We ran HSE06 on In on the P site in zinc-blende InP (charge +1, spin 3/2, about Td symmetry, nucleus: In with 4 In at 2.84 to 2.85 Å, part of the defect and with the most spin) and found that its net spin on the atom (in its Voronoi cell) is 0.929 electrons, its net s spin on the atom (in its PAW sphere) is 0.008 electrons, its net p spin on the atom (in its PAW sphere) is 0.851 electrons and its net d spin on the atom (in its PAW sphere) is 0.030 electrons.
When the band of the antisymmetric C-H stretch of CH3 bonded to Si (4 modes per cell) at the reacting site before the step O-H* + O-SiMe2(NMe2)* → (O)2SiMe2* + HNMe2 (earlier: SiMe2(NMe2)2 binds at O-H and loses NMe2 as HNMe2) on (0001)-oriented α-Al2O3 with a hydroxylated surface (15.3 bridging OH sites/nm²) (1.4 nm² cell) is calculated with PBEsol, the mean length of the stretching bonds is 1.104 Å.
We ran r2SCAN+rVV10 on lanthanum-doped tetragonal ZrO2 (space group P42/nmc) with La on 6.25% of its cation sites and compensating vacancies on 1.56% of its O sites (clamped to the polar phase's (111) plane at +3% biaxial strain, in its own lowest orientation, one quasi-random Zr30La2O63 cell) (remark: this method missed its lab check; the tetragonal cell is distorted, and is tetragonal only on average) and found that its energy relative to the monoclinic film is 14.1 meV per formula unit.
We ran r2SCAN on HSE06 geometries on a Ga-on-Hf substitution complexed with an Y-on-Zr substitution in ordered Hf0.5Zr0.5O2 [Pc, monoclinic] (polar orthorhombic phase, Hf and Zr in alternate (001) planes, charge -1, spin 1/2, about C1 symmetry, nucleus: O with 1 Ga at 2.00 Å, 1 Hf at 2.29 Å and 1 Y at 2.42 Å, with the most spin) (remark: this charge is never the stable one) and found that its quadrupole coupling eQVzz/h of ¹⁷O is -11.3 MHz and its net spin on the atom (in its Voronoi cell) is 0.721 electrons.
When an Er-on-In substitution in InSb-I (with the pure elements as reservoirs) is calculated with HSE06 (remark: an unsure finite-size correction; the guest's 4f shell is frozen; not checked against measurements), the formation energy with Fermi level in mid gap is -0.58 eV, the most stable charge with Fermi level in mid gap is 0.00 e and the formation energy with Fermi level at valence band top (charge 0) is -0.58 eV.
When the reactant-complex minimum on the gas-phase potential energy surface for the protolysis ReCl5 + CH3CH(CH3)OH → Re(CH3CH(CH3)O)Cl4 + HCl (triplet) is calculated with r2SCAN-D4//ωB97X-D3(BJ) (ωB97X-V for some structures) (remark: not checked against measurements; strong spin-orbit coupling is left out), the enthalpy at 298 K relative to the separated reactants is -82.0 kJ/mol.
We ran harmonic transition-state theory on r2SCAN+rVV10//rev-vdW-DF2 on the surface reaction SiH2I2* → SiHI2* + H* over PtSi(011), Si-terminated, axes b < a < c, with a preadsorbed F density of 10.1 per nm² (1.58 nm² cell) (remark: the same calculation in rev-vdW-DF2 missed its lab check on clean surfaces' barriers; the layer has a lower arrangement that the search missed; the surface itself rearranges; counts from the reactant's rearranged layer; the top may be too high, as its layer is in a higher form than the reactant's; may include a further rebuilding of the surface; any barrier to entering the layer is left out) and found that its log10 of the reaction probability per collision from the gas (300 °C, if the layer doesn't block it) is -3.2.
When Pt on C's site in C [Fd-3m] (net spin 0 μB at charge 0 and 1 μB at charge -1, in a metastable form at charge -1) is calculated with r²SCAN (remark: the spin is unsure; this method missed its lab check), the transition level above valence band (0/-1) is 3.45 eV and the transition level below conduction band (0/-1) is 0.91 eV.
When thermal ALD of HfSi on Si-terminated HfSi(210) (axes b < c < a) from HfCpCl3, then Si3H8 (doses: 10 Pa for 2 s then 100 Pa for 10 s, with 5 s purges) is calculated with a mean-field microkinetic model on rev-vdW-DF2 (worse than guessing on published processes) (remark: this model missed its lab check; the model has no sink for the precursor's carbon, so any that stays limits growth; no growth of HfSi, with solid C favoured; that may be false, as this functional puts deposition too far uphill), the net Hf growth per cycle (300 °C) is 0.00 atoms/nm², the net Si growth per cycle (300 °C) is 0.00 atoms/nm², the net Hf growth per cycle (400 °C) is 0.00 atoms/nm² and the net Si growth per cycle (400 °C) is 0.00 atoms/nm².
We ran r²SCAN on an O atom (bonded to 2 In, 1 Ga and 1 Zn; 2.67 Å from the defect) at an O vacancy (charge +2; the missing O was bonded to 2 In and 1 Zn; nearest metals In at 2.3 Å, Zn at 2.6 Å, Zn at 2.8 Å, In at 2.9 Å and Zn at 3.2 Å) in amorphous InGaZnO_x (In/Ga/Zn molar ratio 2/1/2) (remark: not checked against measurements; a learned potential made the glass; without the cell's charged background, about 0.2 eV higher per unit of positive charge; with the core hole its sign may differ) and found that its initial-state O 1s binding-energy shift (relative to its element's mean in the defect-free film) is 0.85 eV and its initial-state O 1s binding-energy shift (relative to the same atom without the defect) is 0.52 eV.
When a Mo-on-Ir substitution in orthorhombic IrSi [Pnma, orthorhombic] (rich limits set by the pure elements or spontaneous vacancies, ignoring other compounds) is calculated with RPBE on r2SCAN geometries (remark: not checked against measurements), the solution energy (Ir-rich, Mo from bulk Mo) is 1.32 eV and the solution energy (Si-rich, Mo from bulk Mo) is -0.01 eV.
We ran r²SCAN on an O atom (bonded to 1 In and 3 Zn; to 1 In and 4 Zn without the defect; 3.05 Å from the defect) at an O vacancy holding one H (charge +1; as H on metal; the missing O was bonded to 1 In and 3 Zn; nearest metals In at 1.8 Å, Zn at 2.1 Å, Zn at 2.2 Å, Zn at 2.2 Å and In at 3.3 Å) in a-In-Zn-O (cation ratio In:Zn = 1:3) (remark: not checked against measurements; a learned potential made the glass; without the cell's charged background, about 0.2 eV higher per unit of positive charge; with the core hole its sign may differ) and found that its initial-state O 1s binding-energy shift (relative to its element's mean in the defect-free film) is 0.02 eV and its initial-state O 1s binding-energy shift (relative to the same atom without the defect) is -0.13 eV.
We ran r²SCAN on Cl interstitial near the amorphous HfO2/amorphous InGaZn4O7 interface (3.2 Å into the amorphous InGaZn4O7 from interface 2, bonded to 3 Hf + 1 In + 1 Zn at charge +3, bonded to 2 Zn at charge -1) (remark: one site in one model; a metastable level in HSE06; the glass itself may hold the carrier; not converged with the cell's size; the same calculation in HSE06 missed its lab check) and found that its transition level above valence band of amorphous InGaZn4O7 (+1/0) is 0.50 eV.
When the reaction Ni(dmap)2* → Ni(CH3N(CH3)CH2C(CH3)O)(dmap)* + H* on Al-terminated Ni2Al3(10-11) (dmap: 1-dimethylamino-2-propoxide) is calculated with rev-vdW-DF2 (remark: this method puts whole depositions too far uphill; a bond is so stretched that an adsorbate may be little more than its pieces), the reaction energy (each species adsorbed separately) is 0.22 eV.
We ran r2SCAN+rVV10 on the band of the Si-O stretch of OH bonded to Si (mixed with the bend of OH bonded to Si; the lower in wavenumber of 2 such; one mode per cell) at the reacting site after the step O-HfCl2(OH)* + H2O → O-HfCl(OH)2* + HCl (earlier: HfCl4 binds at O-H and loses Cl as HCl, then H2O replaces the grafted group's Cl with OH, releasing HCl) on OH-terminated α-cristobalite SiO2(101) with 4.9 single Si-OH groups per nm² (1.6 nm² cell) (remark: not checked against measurements; the product may have lower forms) and found that its infrared intensity (per cell, field normal to the surface) is 54 km/mol.
When the ligand-exchange pathway from TaH3Cl2 + AlH3 to TaH4Cl + AlH2Cl in the gas phase is calculated with ωB97X-D3(BJ), the reaction entropy at 298 K and 1 bar is 19.7 J/(mol K) and the zero-point contribution to the reaction enthalpy is -2.5 kJ/mol.
We ran r²SCAN on a regular Si atom (as a self-trapping site) near the interface of amorphous SiO2 on amorphous InGaZnO4 (model 2) (5.5 Å into the amorphous SiO2 from interface 1, at a site bonded to 4 O) (remark: one site in one model; shallow levels aren't counted) and found that its stable charge across the gap of amorphous InGaZnO4 is 0.00 e.
We ran rev-vdW-DF2 on the reaction HCOOH* → HCO* + OH* on Ru(0001) precovered with 1.3 cod per nm² (1.59 nm² cell, cod: 1,5-cyclooctadiene) and found that its C-O distance in the transition state (breaking bond) is 1.91 Å, its magnitude of the transition state's imaginary frequency (rigid slab) is 278 cm-1, its net Bader charge on the adsorbate in the transition state is -0.80 e and its zero-point correction to the forward barrier is -0.05 eV.
We ran HSE06 on a La-on-Zr substitution complexed with a Ti-on-Zr substitution in baddeleyite (ZrO2) (charge 0, spin 1/2, about C1 symmetry, nucleus: O with 1 O at 2.16 Å and 3 Zr at 2.16 to 2.20 Å, with the most spin) (remark: a lower, rearranged state exists) and found that its net p spin on the atom (in its PAW sphere) is 0.539 electrons.
When the reaction Hf-O + H2S → Hf-SH + H-O of one molecule with one Hf-O bond in HfO2 in the amorphous state (at one 2.01 Å bond picked as typical, with the attacked Hf bonded to 5 O, and the leaving O to 3 Hf at angles of 104° and 137° to the bond) is calculated with rev-vdW-DF2 on r2SCAN+rVV10 geometries (remark: not checked against measurements; a learned potential made the glass; other bonds change too; the search is unsure in glasses with a metal), the energy of the molecule beside the bond before it reacts (relative to the free gas and the empty glass) is 4.60 eV.
When the etch step HBr(g) → Br (on 2 La) + H (on 1 OH) (HBr splitting its H-Br bond, starting over La and O) on hydroxylated hexagonal La2O3(0001), with 10.0 OH per nm² (1.20 nm² cell) is calculated with HSE06-D3(BJ)//r2SCAN+rVV10 (remark: not checked against measurements; other bonds change too; the surface has many forms, and lower ones may exist; the surface is metastable, as it has a lower form), the energy of the same dissociation (from the separated reactants to its lowest product found, which may be bonded otherwise than in the equation) is -2.50 eV.
We ran RPBE on r2SCAN geometries on interstitial Ni (Ni_i) diffusion in hexagonal TaN [P-62m, hexagonal] (remark: not checked against measurements) and found that its migration barrier (along [001]) is 1.70 eV and its migration barrier (in all three dimensions) is 2.59 eV.
We ran r2SCAN+rVV10 on ferroelectric t-BaTiO3(001) (P4mm) between (001)-oriented aluminum plates with no voltage across them (16 cation planes thick, ending in TiO2 below and BaO above, fcc Al strained to fit the film, started as one domain, polarized away from the top interface, planes counted from the interface that the polarization points away from) (remark: not checked against measurements; an electrode reconstructed) and found that its out-of-plane polar cation-anion offset in cation plane 7 is 0.12 Å, its out-of-plane polar cation-anion offset in cation plane 8 is 0.13 Å, its out-of-plane polar cation-anion offset in cation plane 9 is 0.10 Å, its out-of-plane polar cation-anion offset in cation plane 10 is 0.11 Å, its out-of-plane polar cation-anion offset in cation plane 11 is 0.07 Å and its out-of-plane polar cation-anion offset in cation plane 12 is 0.06 Å.
When the reaction W(CH3)6* → W(CH2)(CH3)5* + H* on Si-terminated tetragonal WSi2(112) precovered with 3.2 N(CH3)2 per nm² (1.24 nm² cell) is calculated with RPBE//rev-vdW-DF2 (remark: the reactant is unbound in this method, so this means little), the activation barrier from the adsorbed reactant is 1.54 eV.